Compound	Space group	Functional	Result
Sr4PtZr3O12	P-1	DFT-r2SCAN	elastic constant C44 80.1 GPa; elastic constant C55 78.9 GPa; elastic constant C66 103 GPa; elastic constant C14 -2.1 GPa; elastic constant C15 2.7 GPa; elastic constant C16 1.1 GPa
tetragonal Ag₄Pd₄Mg	I4/mmm	DFT-r2SCAN	elastic constant C11 210 GPa; elastic constant C12 71.3 GPa; elastic constant C13 109 GPa; elastic constant C33 165 GPa; elastic constant C44 60.0 GPa; elastic constant C66 23.8 GPa
monoclinic Sc₄GeBiTe₂	P2/m	r2SCAN+rVV10	elastic constant C46 16.2 GPa
orthorhombic MgBa₂P₂	Ibam	r2SCAN+rVV10	elastic constant C11 62.3 GPa; elastic constant C12 39.7 GPa; elastic constant C13 29.8 GPa; elastic constant C22 85.0 GPa; elastic constant C23 18.7 GPa; elastic constant C33 83.9 GPa
orthorhombic Ga₂Rh₄La₃Si₂	Immm	DFT-r2SCAN	elastic constant C11 153 GPa; elastic constant C12 99.1 GPa; elastic constant C13 75.6 GPa; elastic constant C22 163 GPa; elastic constant C23 97.8 GPa; elastic constant C33 161 GPa
orthorhombic Pt₂MgGe	Cmcm	DFT-r2SCAN	elastic constant C44 64.0 GPa; elastic constant C55 36.2 GPa; elastic constant C66 54.5 GPa
monoclinic Ni₂Y₂Ge	C2/c	DFT-r2SCAN	elastic constant C11 159 GPa; elastic constant C12 74.4 GPa; elastic constant C13 81.7 GPa; elastic constant C22 138 GPa; elastic constant C23 84.4 GPa; elastic constant C33 151 GPa
B27 CuY	-	DFT-r2SCAN	elastic constant C11 98.8 GPa; elastic constant C12 55.4 GPa; elastic constant C13 56.0 GPa; elastic constant C22 117 GPa; elastic constant C23 52.3 GPa; elastic constant C33 106 GPa
NbCo2B2	Cmc21	DFT-r2SCAN	elastic constant C11 384 GPa; elastic constant C12 217 GPa; elastic constant C13 222 GPa; elastic constant C22 421 GPa; elastic constant C23 155 GPa; elastic constant C33 474 GPa
monoclinic C₁₂H₆MnN₂O₄	C2/c	r2SCAN+rVV10	elastic constant C46 0.2 GPa
Y2PtAu	Amm2	DFT-r2SCAN	elastic constant C11 138 GPa; elastic constant C12 80.9 GPa; elastic constant C13 97.6 GPa; elastic constant C22 121 GPa; elastic constant C23 76.3 GPa; elastic constant C33 146 GPa
monoclinic NbScS₄	C2/m	r2SCAN+rVV10	elastic constant C46 -17.3 GPa
monoclinic ScVO₈Se₂	P2₁/c	DFT-r2SCAN	elastic constant C11 125 GPa; elastic constant C12 18.8 GPa; elastic constant C13 28.1 GPa; elastic constant C22 58.5 GPa; elastic constant C23 19.6 GPa; elastic constant C33 96.7 GPa
orthorhombic Ga₃CoHf₄	Pmm2	DFT-r2SCAN	elastic constant C11 157 GPa; elastic constant C12 137 GPa; elastic constant C13 83.9 GPa; elastic constant C22 189 GPa; elastic constant C23 71.5 GPa; elastic constant C33 269 GPa
monoclinic AgGe₂AsS₆	C2/c	DFT-r2SCAN	elastic constant C46 -1.0 GPa
Hf3RhPd2Ga3	P-6	DFT-r2SCAN	elastic constant C11 269 GPa; elastic constant C12 117 GPa; elastic constant C13 121 GPa; elastic constant C33 217 GPa; elastic constant C44 89.9 GPa
triclinic C₁₆H₁₀AgClN₄O₆	P1̄	r2SCAN+rVV10	elastic constant C45 -5.1 GPa; elastic constant C46 3.1 GPa; elastic constant C56 -5.0 GPa
monoclinic ZrSnP₂O₈	C2/m	DFT-r2SCAN	elastic constant C46 14.7 GPa
monoclinic Nb₂Se₃	C2/m	DFT-r2SCAN	elastic constant C46 -30.3 GPa
Hf2V3Al	R-3m	DFT-r2SCAN	elastic constant C11 163 GPa; elastic constant C12 80.9 GPa; elastic constant C13 75.0 GPa; elastic constant C33 235 GPa; elastic constant C44 67.5 GPa; elastic constant C14 13.5 GPa
rhombohedral Cr₂CoGeO₆	R3	r2SCAN+U	elastic constant C11 379 GPa; elastic constant C12 163 GPa; elastic constant C13 144 GPa; elastic constant C33 336 GPa; elastic constant C44 112 GPa; elastic constant C14 -0.1 GPa
cubic Al₆WGe	Pm3̄	DFT-r2SCAN	elastic constant C11 275 GPa; elastic constant C12 50.8 GPa; elastic constant C44 92.7 GPa
monoclinic RhS₄	P2₁/c	r2SCAN+rVV10	elastic constant C46 0.3 GPa
monoclinic Ir₄La₈Ba	C2/m	DFT-r2SCAN	elastic constant C11 47.8 GPa; elastic constant C12 24.5 GPa; elastic constant C13 17.7 GPa; elastic constant C22 69.2 GPa; elastic constant C23 28.5 GPa; elastic constant C33 45.5 GPa